First-principles data

O3RhSc (R-3) was studied in r2SCAN, where its calculated VBM–CBM gap equals 1.87 eV. Within HSE06, Ge3Li2P4S4Zn3 (P-4) is found to have a calculated VBM–CBM gap of 2.47 eV. Within HSE06, IrKO2 (P63/mmc) is found to have a calculated VBM–CBM gap of 3.37 eV. Al2AuLi (F-43m) was studied in r2SCAN, where its calculated VBM–CBM gap equals 0.00 eV. Be3IrNi (I4mm) was studied in r2SCAN, where its calculated VBM–CBM gap equals 0.00 eV. Be4RuSi (F-43m) was studied in HSE06, where its calculated VBM–CBM gap equals 0.12 eV. AlAs3O12TiTl2 (P213) was studied in HSE06, where its calculated VBM–CBM gap equals 4.36 eV. Within r2SCAN, BV2 (P42/mnm) is found to have a calculated VBM–CBM gap of 0.00 eV.